formula; system; theory; remark; result
a-HfO2-coated a-SiO2; "regular Hf atom (as a self-trapping site) (charge -2; 2.0 Å into the amorphous HfO2 from the interface; nearest its centre are Hf at 0.0 Å, O at 2.0 Å and O at 2.1 Å) in a stack"; PBEsol on HSE06 geometries; "atoms' shifts narrowly missed their lab check; one small model of the interface; includes a wider rearrangement of the stack"; "defect-induced O 1s core-level binding-energy shift without final-state effects, for an individual atom 3.4 Å from the defect centre -0.32 eV; defect-induced Hf 4f core-level binding-energy shift without final-state effects, for an individual atom 3.5 Å from the defect centre -0.62 eV; defect-induced O 1s core-level binding-energy shift without final-state effects, for an individual atom 3.5 Å from the defect centre -0.25 eV; defect-induced O 1s core-level binding-energy shift without final-state effects, for an individual atom 3.6 Å from the defect centre -0.36 eV; defect-induced O 1s core-level binding-energy shift without final-state effects, for an individual atom 3.8 Å from the defect centre -0.60 eV"
model of the nitrided Si(110)–SiO2 interface; "N dangling bond (backed by two Si) (charge 0; spin moment 1 μB; 0.2 Å into the Si from the interface; nearest its centre are N at 0.0 Å, Si at 1.7 Å and Si at 1.7 Å) in a stack"; PBEsol on HSE06 geometries; "atoms' shifts narrowly missed their lab check; one small model of the interface; the defect has rebonded away from its first site"; "initial-state O 1s BE shift due to the defect for the atom with the higher of 2 distinct values 2.8 Å from its center 0.26 eV; defect-induced Si 2p core-level binding-energy shift without final-state effects, for an individual atom 3.0 Å from the defect centre -0.19 eV; defect-induced Si 2p core-level binding-energy shift without final-state effects, for an individual atom 3.4 Å from the defect centre -0.02 eV; defect-induced Si 2p core-level binding-energy shift without final-state effects, for an individual atom 3.5 Å from the defect centre -0.10 eV; defect-induced O 1s core-level binding-energy shift without final-state effects, for an individual atom 3.6 Å from the defect centre 0.14 eV; defect-induced Si 2p core-level binding-energy shift without final-state effects, for an individual atom 3.7 Å from the defect centre 0.29 eV"
SiO2/4H-SiC structure with polar interfaces; "Si dangling bond (backed by three O) (charge +1; 4.3 Å into the amorphous SiO2 from the interface at the Si face (0001) of 4H-SiC; nearest its centre are Si at 0.0 Å, O at 1.6 Å and O at 1.6 Å) in a stack"; PBEsol on HSE06 geometries; "atoms' shifts narrowly missed their lab check; one small model of the interface"; "defect-induced O 1s core-level binding-energy shift without final-state effects, for an individual atom 3.1 Å from the defect centre 0.59 eV; defect-induced ΔEB(Si 2p) (initial state, one atom 3.1 Å from the defect center, lower of 2 distinct values there) 1.00 eV; initial-state Si 2p BE shift due to the defect for the atom with the higher of 2 distinct values 3.1 Å from its center 1.57 eV; defect-induced O 1s core-level binding-energy shift without final-state effects, for an individual atom 3.2 Å from the defect centre 1.37 eV; defect-induced O 1s core-level binding-energy shift without final-state effects, for an individual atom 3.3 Å from the defect centre 1.26 eV; defect-induced ΔEB(O 1s) (initial state, one atom 3.6 Å from the defect center, lower of 2 distinct values there) 0.65 eV"